DFT results

Compound	Symmetry	System	Functional	Remark	Result
FeCo2SiGe	Pmma	-	optB86b-vdW	-	total magnetic moment per atom 0.44 μB per atom
(110) HfTa$_4$Nb$_5$ surface	P4/mmm	9.3 Å thin film	r2SCAN+SOC	doubtful: it includes the strain energy of another functional's geometry	E$_{surf}$ 2.25 J m⁻²
InGaAsSb	P1	neutral As$_{In}$ center (site 2 of 2), 32 atoms/cell	r²SCAN	-	mean outward displacement of first-shell atoms from the defect site -0.006 Å; largest host-atom relaxation distance 0.165 Å
SrNi$_2$Ga$_2$	-	(101)-oriented film, film thickness ~12 Å, plane indexed on the ordered lattice, Al replacing the outermost Ga atoms	GGA-PBEsol	-	mean nearest-neighbour (NN) spacing 2.449 Å; separation of the outermost nuclei along the surface normal 10.55 Å; substituent–host NN distance in the slab 2.282 Å
HfZr3Ti4Al6	Imm2	-	TM	doubtful: it includes the strain energy of another functional's geometry	formation energy from the elements -0.44 eV/atom
LaNiGeN	P4/nmm	(100) surface, 3.8 Å film	optB88-vdW	doubtful: it includes the strain energy of another functional's geometry	E$_{surf}$ 1.33 J m⁻²
PtPdNi$_6$	Pmm2	-	PET-OMat-S (machine-learned potential)	-	V/N 12.1 Å³/atom
CoSnPb	P4/mbm	-	r2SCAN+rVV10	-	computed band gap 0.00 eV
IrCo	R-3m	(10-11) surface, 9.1 Å film	HSE	doubtful: the cells may differ in a second way, such as a distortion that only some of them made, so their differences needn't come from the stated change	WF 4.95 eV
Ca2Ir3Si	R-3m	neutral Ir vacancy, 24-atom cell	GGA-PBEsol	-	density of electronic states g(E) within roughly 0.4 eV on either side of the Fermi level 0.580 states/eV per atom
Ti$_5$Se$_4$	I4/m	Ta$_{Ti}$ center (12-fold site), 1 of 15 replaced	HSE	-	density of electronic states g(E) within roughly 0.4 eV on either side of the Fermi level 0.488 states/eV per atom
TaCoSi	Pnma	Hf substituting for Ta, 1 in 8	DFT-LDA	doubtful: it includes the strain energy of another functional's geometry	energy of substitution -0.39 eV